At the HSE06 ΔSCF on r²SCAN+rVV10 geometries level, a surface Ga atom (bonded to 3 As, and to P of the adsorbate; 0.5 Å below the adsorbate-free surface's top heavy atom) beside intact adsorbed PH3 on clean GaAs(110) slab (θ = 0.74 nm⁻²) (remark: its lab check passed, but had no case like this) shows a core-level Ga 2p3/2 binding-energy shift (relative to the substrate's own line) of 0.11 eV.

At the r²SCAN ΔSCF on r²SCAN+rVV10 geometries level, a surface Ga atom (bonded to 3 O, and to O of the adsorbate; 0.1 Å below the adsorbate-free surface's top heavy atom; Ga-O 1.76 to 1.87 Å, Ga-adsorbate O 1.94 Å) beside reacted HCOOH (split into CHO2 (on Ga) and H (on O)) on adsorbate-free β-Ga2O3(010) (θ = 0.73 nm⁻²) (remark: its lab check passed, but had no case like this; the surface is metastable, as it has a lower form; other products may be lower) shows a core-level Ga 2p3/2 binding-energy shift (relative to the substrate's own line) of -0.07 eV, an initial-state part of the Ga 2p3/2 shift (relative to the substrate's own line) of -0.18 eV and a final-state (screening) part of the Ga 2p3/2 shift (relative to the substrate's own line) of 0.11 eV.

At the HSE06 ΔSCF on r²SCAN+rVV10 geometries level, a surface Ga atom (bonded to 2 As, and to 2 F of the adsorbate; 0.2 Å below the adsorbate-free surface's top heavy atom) beside reacted ClF3 (split into Cl (on As and In), F (on Ga), F (on In) and F (on Ga and In)) on clean In0.5Ga0.5As(110) slab (θ = 0.69 nm⁻²) (remark: its lab check passed, but had no case like this; the alloy is an ordered stand-in; other products may be lower) shows a core-level Ga 2p3/2 binding-energy shift (relative to the substrate's own line) of 0.08 eV.

According to RPBE ΔSCF on r²SCAN+rVV10 geometries, a Ga atom (bonded to 3 C, and to 3 W of the surface) of intact adsorbed GaMe3 on clean (110) surface of tungsten (θ = 0.88 nm⁻²) (remark: not checked against measurements; at best metastable, as a reacted form is lower) has a core-level Ga 2p3/2 binding-energy shift (relative to Ga bonded to 3 C in gaseous GaMe3, after adding the adsorbate-free surface's work function) of -2.19 eV.

According to PBEsol ΔSCF on r²SCAN+rVV10 geometries, a surface Ga atom (bonded to H and 3 N; 0.1 Å above the adsorbate-free surface's top heavy atom; one of 2 alike) beside reacted trisilylamine (split into H7NSi3 (on N) and 2 × H (on Ga)) on clean GaN(10-10) slab (θ = 1.01 nm⁻²) (remark: its lab check passed, but had no case like this; other products may be lower) has a core-level Ga 2p3/2 binding-energy shift (relative to the substrate's own line) of 0.34 eV.

According to HSE06 ΔSCF on r²SCAN+rVV10 geometries, a Ga atom (bonded to 3 N, and to O of the surface) of intact adsorbed Ga(NMe2)3 on amorphous InGaZnO4 surface with OH at an areal density of 6.9 nm⁻² (θ = 0.86 nm⁻²) (remark: not checked against measurements; one small patch, and a learned potential made the glass; the surface is metastable, as it has a lower form; a bond of the surface opens) has a core-level Ga 2p3/2 binding-energy shift (relative to Ga bonded to 3 N in gaseous Ga(NMe2)3) of -0.64 eV.